Computed values

When Cd3Ni3Mg2 [No. 123] (spin-orbit: if heavy) is calculated with r2SCAN, the logarithmic mean energy of the phonons that couple in r2SCAN, with any correction for spin-orbit coupling is 10.8 meV and the product of λ and the phonons' mean square energy in r2SCAN, with any correction for spin-orbit coupling is 49 meV². When TlSr2 [No. 189] is calculated with r2SCAN, the bulk modulus is 22 GPa. We ran HSE06 on Zn4P6N12S [No. 217] and found that its calculated band gap is 5.83 eV. We ran r2SCAN on CaGeO3 perovskite [No. 62] and found that its lattice thermal conductivity along a at 300 K by the Boltzmann equation in r2SCAN is 8.86 W/(m K), its lattice thermal conductivity along b at 300 K by the Boltzmann equation in r2SCAN is 9.28 W/(m K), its lattice thermal conductivity along c at 300 K by the Boltzmann equation in r2SCAN is 8.38 W/(m K), its free path beyond which half of the heat is carried at 300 K by the Boltzmann equation in r2SCAN is 32.0 nm, its mean lattice thermal conductivity with one isotope of each element at 300 K by the Boltzmann equation in r2SCAN is 8.94 W/(m K) and its share of the heat-carrying phonons' scattering that is by four-phonon collisions at 300 K by the Boltzmann equation in r2SCAN is 6.6 %. When LaAsO4 [No. 141] (temperature: 300) is calculated with Boltzmann equation in PET-MAD, on a structure that the potential relaxed and DFT didn't, the share of the lattice thermal conductivity that is tunnelling between modes at 300 K by the Boltzmann equation in a learned potential is 3.66 %, the share of the heat-carrying phonons' scattering that is by four-phonon collisions at 300 K by the Boltzmann equation in a learned potential is 6.4 %, the free path beyond which half of the heat is carried at 300 K by the Boltzmann equation in a learned potential is 31.0 nm, the lattice thermal conductivity along a at 300 K by the Boltzmann equation in a learned potential is 7.24 W/(m K), the lattice thermal conductivity along b at 300 K by the Boltzmann equation in a learned potential is 7.24 W/(m K) and the lattice thermal conductivity along c at 300 K by the Boltzmann equation in a learned potential is 12.26 W/(m K). We ran r2SCAN on hexagonal YGaO3 [P63cm] and found that its formation energy is -2.99 eV/atom. When GaPd [No. 62] is calculated with r2SCAN, the density is 9.35 g/cm³, the cohesive energy is 4.03 eV/atom and the states at Fermi level is 0.388 per eV per atom. We ran PBEsol on ZnYCsS3 [No. 63] and found that its volume is 26.2 Å³/atom. We ran r2SCAN on VBiO4 [No. 160] and found that its electronic permittivity by r2SCAN is 4.66. We ran AMSET without the carriers' screening of phonons (r2SCAN's bands fitted to HSE06's, with spin-orbit coupling) on ScBi3S6 [No. 148] and found that its mobility of holes at 900 K by AMSET is 1 cm²/(V s), its peak power factor with holes at 900 K by AMSET is 4.5 μW/(cm K²), its Seebeck coefficient with 10¹⁹ holes per cm³ at 900 K by AMSET is 569 μV/K, its peak figure of merit with holes at 900 K for an assumed lattice is 0.36, its mobility of holes at 900 K by AMSET along the second-best axis is 1 cm²/(V s) and its rate at which polar phonons scatter holes in the pure crystal at 900 K is 567.4 per ps. When AgCuP4 [No. 14] is calculated with r2SCAN, the shear modulus is 44 GPa and the Young's modulus is 114 GPa. When ZnCu2GeTe4 [No. 121] (temperature: 300, bands: hse06, doping: 20) is calculated with Boltzmann transport in two models of scattering (r2SCAN's bands fitted to HSE06's, with spin-orbit coupling), the two-signed Seebeck coefficient at 300 K is -63 μV/K. When K2ZnV2O7 [P-421m] (temperature: 300, mass of: Zn, mass: 24.3) is calculated with Boltzmann equation in the hybrid HSE06, with Zn's mass set to 24.3, the mean lattice thermal conductivity at 300 K by the Boltzmann equation in HSE06, with one element's mass changed is 1.17 W/(m K), the lattice thermal conductivity in its best direction at 300 K by the Boltzmann equation in HSE06, with one element's mass changed is 1.45 W/(m K), the lattice thermal conductivity in its worst direction at 300 K by the Boltzmann equation in HSE06, with one element's mass changed is 0.61 W/(m K), the ratio of the best direction's lattice thermal conductivity to the worst's at 300 K by the Boltzmann equation in HSE06, with one element's mass changed is 2.39, the mean lattice thermal conductivity with one isotope of each element at 300 K by the Boltzmann equation in HSE06, with one element's mass changed is 1.18 W/(m K) and the mean width of the phonons, as a share of their frequency, at 300 K by the Boltzmann equation in HSE06, with one element's mass changed is 5.78 %. When RhSm2Ca5 [No. 166] is calculated with r2SCAN, the mean ε2 of the transitions between bands from 800 to 2500 nm is 22.6, the mean absorption of a small sphere in water from 700 to 1350 nm is 8.1 μm² per μm³ and the mean absorption of a small sphere in water from 400 to 700 nm is 42.0 μm² per μm³. When SnCaSe2 [No. 141] is calculated with r2SCANh, the calculated least direct gap is 1.11 eV, the density is 4.89 g/cm³ and the energy above competing phases is 47 meV/atom. When kesterite ZnAg2GeSe4 (temperature: 300) is calculated with r2SCAN, the lattice thermal conductivity along c at 300 K by the Boltzmann equation in r2SCAN is 0.49 W/(m K). We ran r2SCAN on FeCaN [No. 131] and found that its magnetic moment is 0.00 μB/atom. When CdCs2SiSe4 [No. 15] is calculated with r2SCAN+rVV10, the shear modulus is 9 GPa and the Young's modulus is 24 GPa. When Al4Be2Ni [No. 63] is calculated with linear response in r2SCAN, the electron-phonon coupling λ in r2SCAN is 0.42. When Ga3Ti [No. 221] is calculated with r2SCAN, the density is 6.92 g/cm³, the energy above competing phases is 72 meV/atom, the cohesive energy is 3.63 eV/atom and the states at Fermi level is 0.56 per eV per atom. When BaV2Si4O12 [C2/m] is calculated with r2SCAN+U, the density is 3.99 g/cm³ and the energy above competing phases is 101 meV/atom. When orthorhombic perovskite MnLaO3 is calculated with HSE06, the calculated least direct gap is 2.99 eV and the density is 6.52 g/cm³. Experiment gives MnLaO3 (Pnma) a density of 6.84 g/cm³. We ran r2SCAN on the (100) surface of PbNb2O6 [C2/c] and found that its ionization potential is 5.62 eV. We ran r2SCAN on Ti3Po2O10 [No. 15] and found that its bulk modulus is 144 GPa. We ran r2SCAN on GaPd2NiTe2 [No. 194] and found that its shear modulus is 19 GPa and its Young's modulus is 49 GPa. We ran r2SCAN on perovskite ScSmO3 and found that its lattice thermal conductivity in its best direction at 300 K by the Boltzmann equation in r2SCAN is 5.00 W/(m K) and its ratio of the lattice thermal conductivity to the linear expansion at 300 K in r2SCAN is 0.60 MW/m. When a (001) slab of Al7Ti [No. 123] is calculated with r2SCAN, the surface energy is 1.02 J/m2. We ran HSE06 on zincblende AlN (temperature: 300) and found that its lattice thermal conductivity in its best direction at 300 K by the Boltzmann equation in HSE06 is 313.47 W/(m K), its mean lattice thermal conductivity with one isotope of each element at 300 K by the Boltzmann equation in HSE06 is 313.79 W/(m K), its share of the heat-carrying phonons' scattering that is by four-phonon collisions at 300 K by the Boltzmann equation in HSE06 is 2.0 %, its free path beyond which half of the heat is carried at 300 K by the Boltzmann equation in HSE06 is 168.2 nm, its lattice thermal conductivity along a at 300 K by the Boltzmann equation in HSE06 is 313.47 W/(m K) and its lattice thermal conductivity along b at 300 K by the Boltzmann equation in HSE06 is 313.47 W/(m K). Experimentally, AlN (P63mc) has a thermal conductivity of 170 W/(m K) (packaging material). We ran rev-vdW-DF2 on W4N8H7 [No. 160] and found that its density is 8.93 g/cm³, its energy above competing phases is 30 meV/atom and its states at Fermi level is 0.10 per eV per atom. We ran r2SCAN on a (010) slab of Mo2SrO7 [No. 15] and found that its surface energy is 0.22 J/m2. We ran r2SCAN on PtC [No. 225] and found that its formation energy is 1.45 eV/atom. We ran r2SCAN, quasi-harmonic to first order on RhBO3 [No. 167] and found that its mean linear thermal expansion at 300 K by r2SCAN is 4.4 10⁻⁶/K, its mean linear thermal expansion from 300 to 1000 K by r2SCAN is 6.0 10⁻⁶/K, its mean Grüneisen parameter at 300 K by r2SCAN is 1.04, its thermal pressure coefficient at 300 K by r2SCAN is 2.81 MPa/K, its thermal expansion along a at 300 K by r2SCAN is 1.0 10⁻⁶/K and its thermal expansion along b at 300 K by r2SCAN is 1.0 10⁻⁶/K.